Simulation summary

AM05 predicts that Sr2SbCl (R-3m) has a c$_{13}$ of 18.84 GPa, a c$_{33}$ of 27.88 GPa, a c$_{44}$ of 18.07 GPa, a VRH Poisson's ratio of 0.268, a longitudinal acoustic velocity (polycrystalline average) of 3.365 km s⁻¹ and a polycrystalline shear wave velocity of 1.895 km s⁻¹.
DFT (r2SCAN) predicts that Y$_{4}$Sr$_{3}$O$_{9}$ (R3) has a cell volume per atom of 16.1 Å3/atom.
hybrid DFT (HSE06) gives ordered Al$_{0.6}$Ga$_{0.4}$Sb$_{0.4}$As$_{0.6}$ (Cm) ((001)-plane biaxial strain: +0.5%) a cell volume per atom of 25.4 Å3/atom.
DFT (r2SCAN) predicts that ZrNa$_{2}$Cs$_{2}$S$_{3}$Se (P1) (same cell size and shape as Cs$_{2}$Ag$_{2}$ZrS$_{3}$Se) has a static dielectric constant κ of 7.0.
DFT (r2SCAN) predicts that Al$_{3}$GaBP$_{5}$ (R3m) ((0001)-plane biaxial strain: +1%) has a ΔE vs. the undeformed cell of 2.376 meV atom⁻¹ and a half-trace of the in-plane stress tensor (compression negative) of 1.997 GPa.
DFT (r2SCAN) gives AlGaScN$_{3}$ (P3m1) (uniaxial strain ε = +0.5% along [1-100]) a cell volume per atom of 9.7 Å3/atom.
r2SCAN+D4 gives Ba4As2HBr (R-3m) (+3% biaxial strain in the (0001) plane, other dimensions held) (remark: without LO-TO splitting) a highest-frequency Γ mode without LO–TO splitting of 587 1/cm.
AM05+SOC gives ZnIn$_{2}$SiTe$_{4}$ (I-42m) (remark: doubtful: it includes the strain energy of another functional's geometry) a formation energy from the elements of -0.16 eV per atom.
PET-MAD-S 1.6 (machine-learned potential) predicts that Zn$_{3}$BeTeS$_{3}$ (R3m) has a bulk modulus of 70 GPa.
DFT (r2SCAN) gives YTaAs (I4/mmm) (+2.25% biaxial strain in the (001) plane, other dimensions held) a lowest optical phonon frequency at Γ (imaginary shown as negative) of 112.7 1/cm.
PET-OMat-S (machine-learned potential) gives CaSeO$_{4}$ (calcium selenate) (Pmn2$_{1}$) a Hill-averaged shear modulus G$_{H}$ of 21.77 GPa, an aggregate Young's modulus Y (VRH) of 54.74 GPa, a VRH Poisson's ratio of 0.257, a longitudinal acoustic velocity (polycrystalline average) of 4.477 km s⁻¹, a polycrystalline shear wave velocity of 2.561 km s⁻¹ and an elastic-constant Debye temperature T$_{D}$ of 341.5 K.
HSE06+D3(BJ) gives HSbS2 (C2/m) (+1.6% biaxial strain in the (010) plane) a cell volume per atom of 20.2 Å3/atom.
optPBE-vdW predicts that ordered Zr$_{0.5}$Ti$_{0.5}$W$_{2}$Mo$_{3}$ (C2/m) has a cell volume per atom of 16.4 Å3/atom.
DFT (r2SCAN) gives Rh$_{3}$RuMo$_{2}$Si$_{2}$ (I4mm) (uniaxial strain ε = -0.8% along [110]) a cell volume per atom of 13.4 Å3/atom.
DFT (PBEsol) predicts that SnTiS$_{2}$Te$_{2}$ (C2) (remark: doubtful) has a mean high-frequency relative permittivity of 7.810 and a n$_{avg}$ (long-wavelength limit, mean over directions) of 2.795.
DFT (PBEsol) predicts that YScGaN3 (P3m1) has a hole eff. mass (directional harmonic avg.) of 0.629 m_e, a Hill-averaged shear modulus G$_{H}$ of 80.48 GPa, an aggregate Young's modulus Y (VRH) of 212.2 GPa, a c$_{11}$ of 347.8 GPa and a c$_{12}$ of 140.4 GPa.